compound; space group; system; functional; remark; result
Ru; P63/mmc; ordered Be-for-Ru substitution (1 per 16 Ru sites), charge-neutral Ru15Be cell with P-6m2 symmetry, under [0001] uniaxial tensile stress, remaining stresses zero; RPBE; "not checked against measurements; earlier instabilities weren't tested; the pure host has one before its peak"; "tensile σ_ideal (first true-stress peak) 30.1 GPa; engineering tensile strain at peak stress 12.5 %; ideal tensile strength change (σ_alloy − σ_host)/σ_host -24.3 %"
In1 P1; F-43m; ordered Si-for-In substitution (1 per 8 In sites), charge-neutral In7SiP8 cell with F-43m symmetry, under [111] uniaxial tensile stress, remaining stresses zero; DFT (PBEsol); "not checked against measurements; earlier instabilities weren't tested"; "tensile σ_ideal (first true-stress peak) 11.4 GPa; engineering tensile strain at peak stress 16.2 %; ideal tensile strength change (σ_alloy − σ_host)/σ_host -9.2 %"
Ag3 Sn1; Pmmn; Strukturbericht D0_a, b < c < a setting, stretched along [100] under uniaxial stress; DFT (PBEsol); the same calculation in r2SCAN missed its lab check; tensile σ_ideal (first true-stress peak) 3.17 GPa
C1 W1; P-6m2; WC-type, uniaxial tension along [10-11], other stress components relaxed; RPBE; the same calculation in r2SCAN missed its lab check; tensile σ_ideal (first true-stress peak) 43.8 GPa
N1 Nb1; Fm-3m; stretched along [100] with all other stress components relaxed to a constant 8 GPa hydrostatic pressure, stress and strain in excess of their hydrostatic values; RPBE; "not checked against measurements; in r2SCAN the structure is unstable, or nearly so, even before it's strained; earlier instabilities weren't tested"; "tensile σ_ideal (first true-stress peak) 31.1 GPa; engineering tensile strain at peak stress 12.5 %"
Ge; Fd-3m; ordered P-for-Ge substitution (1 per 16 Ge sites), charge-neutral Ge15P cell with R3m symmetry, under [111] uniaxial tensile stress, remaining stresses zero; DFT (PBEsol); "not checked against measurements; earlier instabilities weren't tested"; "tensile σ_ideal (first true-stress peak) 11.9 GPa; engineering tensile strain at peak stress 17.5 %; ideal tensile strength change (σ_alloy − σ_host)/σ_host -12.4 %"
O1 Sn1; P4/nmm; litharge structure, in tension along [001], other stresses relaxed; optB88-vdW; the same calculation in r2SCAN+rVV10 missed its lab check; tensile σ_ideal (first true-stress peak) 1.62 GPa
Mo; Im-3m; ordered In-for-Mo substitution (1 per 16 Mo sites), charge-neutral Mo15In cell with Pm-3m symmetry, uniaxial tensile loading along [100], all other stress components relaxed to zero; r2SCAN meta-GGA; "not checked against measurements; earlier instabilities weren't tested"; "tensile σ_ideal (first true-stress peak) 23.7 GPa; engineering tensile strain at peak stress 12.5 %; ideal tensile strength change (σ_alloy − σ_host)/σ_host -24.8 %"
MoSi2; P6222; C40 structure, in tension along [10-10], other stresses relaxed; DFT (PBEsol); "the same calculation in r2SCAN missed its lab check; treated as a metal, though r2SCAN gives it a small gap"; tensile σ_ideal (first true-stress peak) 25.1 GPa
AlAs; F-43m; under a constant hydrostatic tension of 2 GPa, in tension along [111], other stresses relaxed, stress and strain counted from the hydrostatic state; RPBE; not checked against measurements; "tensile σ_ideal (first true-stress peak) 9.80 GPa; engineering tensile strain at peak stress 15 %"
Ga1 N1; P63mc; ordered Ge-for-Ga substitution (1 per 8 Ga sites), WZ structure, P3m1 Ga7GeN8 cell, charge state q = 0, tension ∥ [0001], other σij = 0; HSE06 on r²SCAN geometries; "not checked against measurements; earlier instabilities weren't tested"; theoretical tensile strength (estimated at the strain of the r2SCAN stress peak) 27.4 GPa
Cu; Fm-3m; ordered Mn-for-Cu substitution (1 per 16 Cu sites), neutral Cu15Mn cell of space group Im-3m, uniaxial tension along [110], other stress components relaxed; RPBE; "not checked against measurements; earlier instabilities weren't tested"; "tensile σ_ideal (first true-stress peak) 4.19 GPa; engineering tensile strain at peak stress 7.5 %; ideal tensile strength change (σ_alloy − σ_host)/σ_host -5.3 %"
Al1 Sb1; F-43m; under [111] uniaxial tensile stress; HSE06 on r²SCAN geometries; the same calculation in r2SCAN missed its lab check; theoretical tensile strength (estimated at the strain of the r2SCAN stress peak) 11.3 GPa
N1 Sc1; Fm-3m; under [110] uniaxial tensile stress; RPBE; "the same calculation in r2SCAN missed its lab check; in r2SCAN an instability sets in before the peak"; tensile σ_ideal (first true-stress peak) 39.7 GPa
WS2; P63/mmc; 2H polytype, in tension along [2-1-10], other stresses relaxed; HSE06 on r²SCAN+rVV10 geometries; "the same calculation in r2SCAN+rVV10 missed its lab check; the structure may change to another form before the highest stress"; ideal strength in tension, estimated at the strain where the r2SCAN+rVV10 stress peaks 22.4 GPa
W; Im-3m; ordered Be-for-W substitution (1 per 16 W sites), charge-neutral W15Be cell with Pm-3m symmetry, uniaxial tensile loading along [100], all other stress components relaxed to zero; DFT (PBEsol); "not checked against measurements; earlier instabilities weren't tested"; "tensile σ_ideal (first true-stress peak) 25.1 GPa; engineering tensile strain at peak stress 12.5 %; ideal tensile strength change (σ_alloy − σ_host)/σ_host -16.0 %"
Co; P63/mmc; under a constant hydrostatic pressure of 8 GPa, in tension along [0001], other stresses relaxed, stress and strain counted from the hydrostatic state; r2SCAN meta-GGA; "not checked against measurements; this functional wrongly puts hcp cobalt above fcc, which may make its peak early; in PBEsol an instability sets in before the peak"; "tensile σ_ideal (first true-stress peak) 46.5 GPa; engineering tensile strain at peak stress 32.5 %"